Simulation summary

gaseous MnCp(CO)2(OH2)⁺, doublet, cation of: aquadicarbonyl(cyclopentadienyl)manganese
functional: ωB97X-D3(BJ)
Hirshfeld spin per CO: 0.00
Hirshfeld spin population on the coordinated water: 0.03